Computed values

[PBE] Ag4AuCuSn2 [Amm2] (remark: doubtful: it includes the strain energy of another functional's geometry): formation energy from the elements = 0.02 eV atom⁻¹
[rev-vdW-DF2] β-PbO, Pca2₁ before geometry optimization: formation energy from the elements = -1.24 eV atom⁻¹; vs lab value: formation enthalpy -217.3 kJ/mol, or -1.126 eV/atom (massicot (yellow), 298.15 K)
[PBE] NdCo9Ga4 [I4/mcm]: formation energy from the elements = -0.23 eV atom⁻¹
[revTPSS] Sn6C5Ge [Cm] (remark: doubtful: it includes the strain energy of another functional's geometry): formation energy from the elements = 0.67 eV atom⁻¹
[r2SCAN] Mg3Zn4O7 [R3m], ordered R3m structure with 43% unlike-atom pairs (remark: doubtful: it includes the strain energy of another functional's geometry): formation energy from the elements = -2.18 eV atom⁻¹
[PBEsol] Sr2PbZrO6 [P4/mmm]: formation energy from the elements = -2.53 eV atom⁻¹
[PW91] IrCo3GeSi3 [R3]: formation energy from the elements = -0.43 eV atom⁻¹
[PBEsol+D3] Ga3AlAs3Sb [Cm] (remark: doubtful: it includes the strain energy of another functional's geometry): formation energy from the elements = -0.28 eV atom⁻¹
[PBE] NaBaTiBiO6 [F-43m]: formation energy from the elements = -2.04 eV atom⁻¹
[r2SCAN] W2VS4Se2, nanosheet (remark: doubtful: it includes the strain energy of another functional's geometry): formation energy from the elements = -0.82 eV atom⁻¹
[MS2] 2H-SiC (remark: doubtful: it includes the strain energy of another functional's geometry): formation energy from the elements = -0.27 eV atom⁻¹; vs lab value: SiC (β, cubic, F-43m): formation enthalpy -65.3 kJ/mol (298 K)
[PBEsol] CsLiGe2 [Imm2]: formation energy from the elements = 0.16 eV atom⁻¹
[r²SCAN+rVV10] Cu2BrI [R3m] (remark: doubtful: it includes the strain energy of another functional's geometry): formation energy from the elements = -0.41 eV atom⁻¹
[PBE] Hg2SSe [R-3m] (remark: doubtful): formation energy from the elements = -0.04 eV atom⁻¹
[AM05] Cs4Si3Te3 [Fmm2] (remark: doubtful: it includes the strain energy of another functional's geometry): formation energy from the elements = -0.34 eV atom⁻¹
[LDA] GeSb2Te4 [I-4m2] (remark: doubtful: it includes the strain energy of another functional's geometry): formation energy from the elements = 0.03 eV atom⁻¹; vs lab value: GeSb2Te4 (layered tetradymite-like, R-3m): formation enthalpy -79.14 kJ/mol (298 K, silver-saturated, extrapolated from 455-505 K, EMF of galvanic cells)